HSE06 run on LaYSc2Cu4O8 (C2/m) finished: calculated band-gap energy = 3.65 eV
r²SCAN run on tetragonal TiNbGe (#129) finished: lattice parameter a = 3.648 Å, lattice constant c = 7.367 Å
HSEsol run on orthorhombic CaMgCu (#57) finished: calculated band-gap energy = 0.00 eV
GGA-PBEsol run on B2 RuSi finished: electronic density of states near the Fermi level (within about 0.4 eV) = 0.153 states/eV per atom
vdW-DF2 run on hexagonal Sc₇P₃ (#186), Nb on the Sc site (Nb_Sc) (site 1 of 3), substitution level 1/28 (remark: doubtful: it includes the strain energy of another functional's geometry) finished: substitution energy E_sub = 0.28 eV
GGA-PBEsol run on CaFe2Si2 (I4/mmm) finished: electronic density of states near the Fermi level (within about 0.4 eV) = 0.878 states/eV per atom, degree of spin polarisation around E_F = -38.99 %, maximum site-projected spin moment = 0.745 μ_B
GGA-PBEsol run on tetragonal LaPtRhGe₂(100) (#129), 8.5 Å thick finished: electronic density of states near the Fermi level (within about 0.2 eV) = 0.651 states/eV per atom
MACE-MPA-0 (machine-learned potential) run on orthorhombic Rb₂TiF₅(010) (#71), 15.8 Å thick finished: surface formation energy = 0.42 J/m2